{"compound": "low-density non-crystalline InGaZnO4 (mass density 5.24 g/cm³)", "system": "O atom (of those within 4 Å) whose 1s level changes most at an O vacancy (charge 0)", "method": "r2SCAN with a full core hole", "remark": "such values missed their lab check; a learned potential made the glass; some sites aren't minima in HSE06; some sites include a lasting rearrangement of the glass", "⟨ΔE_centroid⟩ (O K-edge XAS, same atom with defect minus without, mean over the 5 sites bonded to 1 In and 2 Ga) [eV]": 0.19, "ΔE_centroid(O K-edge), defect minus pristine at the same atom, mean of 8 sites bonded to 1 In, 1 Ga and 1 Zn [eV]": 0.02}
{"compound": "amorphous Ga-Zn oxide (Ga:Zn = 1:2)", "system": "O atom (of those within 4 Å) whose 1s level changes most at an O vacancy (charge +2)", "method": "r2SCAN with half a core hole", "remark": "such values missed their lab check; a learned potential made the glass; most sites include a lasting rearrangement of the glass", "⟨ΔE_centroid⟩ (O K-edge XAS, same atom with defect minus without, mean over the 6 sites bonded to 1 Ga and 2 Zn) [eV]": -0.14, "⟨ΔE_centroid⟩ (O K-edge XAS, same atom with defect minus without, mean over the 10 sites bonded to 1 Ga and 3 Zn) [eV]": -0.14}